DFT results

Interstitial B in monoclinic HfO2 in P21/c (net spin 1 μB at charge +2 and 0 μB at charge +1, in a metastable form at charge +1) was studied in r2SCAN (remark: one charge is never the lowest (negative U); such barriers missed their lab check, and real ones can be far lower), where its classical barrier for electron capture at charge state +2 (configuration-coordinate diagram) equals 0.04 eV and its Marcus barrier for electron capture in charge state +2 equals 0.01 eV. A rhodium-on-silicon substitution in β-Si3N4 (net spin 0 μB at charge +1 and 1 μB at charge 0) was studied in HSE06 (remark: such barriers missed their lab check, and real ones can be far lower), where its classical activation energy for hole capture at charge 0, from the CC diagram equals 0.08 eV and its Marcus barrier height for hole trapping at the defect with charge 0 equals 0.06 eV. Within DD-r2SCAN, the carbon vacancy in 4H-SiC (on the quasi-cubic site of C, net spin 1 μB at charge +1 and 0 μB at charge 0, in a metastable form at charge 0) (remark: a lower electronic state was found; from an extrapolated curve; such barriers missed their lab check, and real ones can be far lower) is found to have a classical barrier for electron capture at charge state +1 (configuration-coordinate diagram) of 0.36 eV.